First-principles data

Formula; Symmetry; Method; Wavelength of the reflectance dip [nm]; Reflectivity at the bottom of the spectral dip [%]
TaFeIr2; P4/mmm; DFT-r2SCAN; 600; 52
MnTeF2; R-3m, No. 166; r2SCAN+U+rVV10; 580; 24
Mn2Co6C; Fm-3m; DFT-r2SCAN; 650; 50
Rh3MgSc2; P-3m1, No. 164; DFT-r2SCAN; 390; 33
Sr2RhAg; Amm2; DFT-r2SCAN; 430; 46
AlAg2Zr2; Cmmm, No. 65; DFT-r2SCAN; 570; 53
Rh3W; Pmmn, No. 59; DFT-r2SCAN; 720; 60
MgNi2Sn4; R-3m; DFT-r2SCAN; 670; 50
Sc3TiN4; Cmmm; DFT-r2SCAN; 720; 5
MgIr4Si6; I-42m; DFT-r2SCAN; 670; 33
Ta4Ru5Al; P4/mmm; DFT-r2SCAN; 650; 49
Ga3Sr2Si; P-6m2, No. 187; DFT-r2SCAN; 660; 33
NiTi2S4; Fd-3m; DFT-r2SCAN; 410; 24
CrMo2Ti; F-43m, No. 216; DFT-r2SCAN; 440; 57
AuIr4La2Ge3; P-4m2, No. 115; DFT-r2SCAN; 560; 47
InRh2Ba; P6_3/mmc, No. 194; DFT-r2SCAN; 650; 43